Computed values

At the r²SCAN level, Sr2PdF6 [Cmce] shows a rms displacement along one axis at 0 K (Sr) of 0.040 Å, a rms displacement along one axis at 0 K (Pd) of 0.037 Å and a rms displacement along one axis at 0 K (F) of 0.065 Å.
At the r2SCAN + spin-orbit coupling level, electrons in Sr4CaO5 [I4/m] shows a highest power factor over relaxation time (300 K) of 11 ×10¹⁰ W/(m K² s), a highest power factor over relaxation time (600 K) of 30 ×10¹⁰ W/(m K² s) and a highest power factor over relaxation time (900 K) of 51 ×10¹⁰ W/(m K² s).
According to r2SCAN + spin-orbit coupling, holes in MgZn2S3 [Imm2] has a Seebeck coefficient at 600 K (doping 1e+18 per cm³) of 717 μV/K, a Seebeck coefficient at 600 K (doping 1e+19 per cm³) of 519 μV/K, a Seebeck coefficient at 600 K (doping 1e+20 per cm³) of 324 μV/K and a Seebeck coefficient at 600 K (doping 1e+21 per cm³) of 145 μV/K.
At the r²SCAN level, hexagonal YN (yttrium nitride) [P63/mmc, no. 194] shows a rms displacement at 298 K (Y, c) of 0.060 Å, a rms displacement at 298 K (Y, perpendicular to c) of 0.067 Å, a rms displacement at 298 K (N, c) of 0.073 Å and a rms displacement at 298 K (N, perpendicular to c) of 0.078 Å.
According to r²SCAN, Na3Ca3InP4 [P63mc] (at 300 K) has a lattice thermal conductivity within one 100 nm grain (a) of 0.83 W/(m K), a lattice thermal conductivity within one 100 nm grain (b) of 0.83 W/(m K) and a lattice thermal conductivity within one 100 nm grain (c) of 1.1 W/(m K).
According to r²SCAN, orthorhombic CaNiGa2 [Cmcm, no. 63] has a highest phonon frequency of 243 cm-1, a mean phonon frequency of 156 cm-1, a Debye temperature of the mean phonon frequency of 300 K, a widest phonon gap of 0 cm-1, a zero point energy of 29.0 meV/atom and an isochoric specific heat at 298 K of 0.398 J/(g K).
At the r²SCAN level, alpha-magnesium sesquicarbide (remark: without LO-TO splitting) shows a highest zone-center phonon of 1753 cm-1.
At the HSE06 + spin-orbit coupling level, negative charge carriers (e⁻) in tetragonal magnesium cobalt hydride shows a Seebeck coefficient at 300 K (doping 1e+18 per cm³) of -517 μV/K, a Seebeck coefficient at 300 K (doping 1e+19 per cm³) of -321 μV/K, a Seebeck coefficient at 300 K (doping 1e+20 per cm³) of -141 μV/K and a Seebeck coefficient at 300 K (doping 1e+21 per cm³) of -37 μV/K.
According to r²SCAN, monoclinic NdHo3S6 [P21/m, no. 11] (at T = 300 K) has a frequency below which heat is carried (50%) of 43 cm-1 and a frequency below which heat is carried (90%) of 101 cm-1.
At the r2SCAN+rVV10 level, BaCaCdSb2 [Cmc21] (at 600 K) shows a frequency below which heat is carried (50%) of 35 cm-1 and a frequency below which heat is carried (90%) of 97 cm-1.
According to r²SCAN, In2O3 [Pbca] (at 600 K) has a lattice thermal conductivity within one 100 nm grain (a) of 3.7 W/(m K), a lattice thermal conductivity within one 100 nm grain (b) of 3.4 W/(m K) and a lattice thermal conductivity within one 100 nm grain (c) of 3.1 W/(m K).
At the HSE06 + spin-orbit coupling level, holes in Ge2SeS [Pmc21] shows a highest power factor over relaxation time (300 K) of 11 ×10¹⁰ W/(m K² s), a highest power factor over relaxation time (600 K) of 33 ×10¹⁰ W/(m K² s) and a highest power factor over relaxation time (900 K) of 55 ×10¹⁰ W/(m K² s).
At the r²SCAN level, orthorhombic NaAg(NO2)2 (silver sodium nitrite) [Fdd2, no. 43] shows a highest polar longitudinal frequency of 1380 cm-1.
According to r2SCAN+U and HSE06, monoclinic SrCaCrNbO6 [Pc, no. 7] (remark: signs depend on the cell's orientation) has a piezoelectric strain coefficient (d11) of -2.1 pC/N, a piezoelectric strain coefficient (d12) of 0.2 pC/N, a piezoelectric strain coefficient (d13) of 1.6 pC/N, a piezoelectric strain coefficient (d15) of -0.3 pC/N, a piezoelectric strain coefficient (d24) of -1.3 pC/N and a piezoelectric strain coefficient (d26) of -0.9 pC/N.
At the r2SCAN+U and HSE06 level, monoclinic Sr4V4O11 [Pm, no. 6] (remark: signs depend on the cell's orientation) shows a piezoelectric strain coefficient (d31) of -4.1 pC/N, a piezoelectric strain coefficient (d32) of 1.7 pC/N, a piezoelectric strain coefficient (d33) of 0.8 pC/N and a piezoelectric strain coefficient (d35) of -3.0 pC/N.
According to r2SCAN and r2SCAN+rVV10, cubic BaSrAuBi [F-43m, no. 216] (remark: signs depend on the cell's orientation) has an ions' part of the Pockels coefficient (r41) of 0.58 pm/V.
According to r2SCAN + spin-orbit coupling, electrons in CoTaTe2 [P3m1] (remark: The undoped crystal's own electrons and holes change the coefficient by 10 μV/K or more up to 10¹⁹ per cm³ at 600 K and up to 10²⁰ at 900 K, and the second set's often at heavier doping and lower temperature too. Those values, of which some even have their sign reversed, hang on the gap, and on giving electrons and holes the same relaxation time. r2SCAN usually makes a gap too narrow. HSE06 gives these bands a gap of 0.70 eV) has a highest power factor over relaxation time (300 K) of 27 ×10¹⁰ W/(m K² s), a highest power factor over relaxation time (600 K) of 59 ×10¹⁰ W/(m K² s) and a highest power factor over relaxation time (900 K) of 71 ×10¹⁰ W/(m K² s).
At the r²SCAN level, monoclinic Na4Li5(BO3)3 [C2/c, no. 15] (remark: without LO-TO splitting) shows a highest zone-center phonon of 1345 cm-1.
According to r2SCAN and HSE06, rhombohedral KRhF6 [R-3, no. 148] has a strongest infrared line of 640 cm-1, a strongest infrared line's intensity of 828 km/mol, a total infrared intensity of 1576 km/mol and a highest polar longitudinal frequency of 698 cm-1.
At the r2SCAN + spin-orbit coupling level, Rb2P3 [Fmmm] (remark: The undoped crystal's own electrons and holes change the coefficient by 10 μV/K or more up to 10¹⁸ per cm³ at 900 K, and the second set's often at heavier doping and lower temperature too. Those values hang on the gap, and on giving electrons and holes the same relaxation time. r2SCAN usually makes a gap too narrow. HSE06 gives these bands a gap of 1.35 eV) shows a undoped Seebeck coefficient (a, 600 K) of 81 μV/K, a undoped Seebeck coefficient (a, 900 K) of 21 μV/K, a undoped Seebeck coefficient (b, 600 K) of 335 μV/K, a undoped Seebeck coefficient (b, 900 K) of 267 μV/K, a undoped Seebeck coefficient (c, 600 K) of -653 μV/K and a undoped Seebeck coefficient (c, 900 K) of -462 μV/K.
At the r2SCAN + spin-orbit coupling level, tetragonal ordered Ba0.2Sr0.8Te [I4/mmm, no. 139] shows a undoped conductivity over relaxation time (a, 900 K) of 0.00016 ×10¹⁸ per Ω m s and a undoped conductivity over relaxation time (c, 900 K) of 9e-05 ×10¹⁸ per Ω m s.
At the r2SCAN + spin-orbit coupling level, negative charge carriers (e⁻) in orthorhombic Y2S3 (yttrium sulfide) [Pnma, no. 62] (remark: The undoped crystal's own electrons and holes change the coefficient by 10 μV/K or more up to 10¹⁸ per cm³ at 900 K, and the second set's often at heavier doping and lower temperature too. Those values hang on the gap, and on giving electrons and holes the same relaxation time. r2SCAN usually makes a gap too narrow. HSE06 gives these bands a gap of 1.44 eV) shows a Seebeck coefficient at 900 K (doping 1e+18 per cm³) of -528 μV/K, a Seebeck coefficient at 900 K (doping 1e+19 per cm³) of -347 μV/K and a Seebeck coefficient at 900 K (doping 1e+20 per cm³) of -164 μV/K.
At the r²SCAN level, tetragonal ErNi2P2 [I4/mmm, no. 139] shows an electron phonon coupling lambda of 0.28, a three lowest branches share of lambda of 21 %, a superconducting temperature without 4f moments of 0.00 K, a superconducting temperature anisotropic without 4f moments of 0.00 K, a Sommerfeld coefficient with phonon enhancement of 4.6 mJ/(K² mol of formula units) and a states of both spins at Fermi level of 0.31 per eV per atom.
According to r2SCAN + spin-orbit coupling, negative charge carriers (e⁻) in alpha-strontium phosphate has a Seebeck coefficient at 600 K (doping 1e+18 per cm³) of -581 μV/K, a Seebeck coefficient at 600 K (doping 1e+19 per cm³) of -388 μV/K, a Seebeck coefficient at 600 K (doping 1e+20 per cm³) of -227 μV/K and a Seebeck coefficient at 600 K (doping 1e+21 per cm³) of -103 μV/K.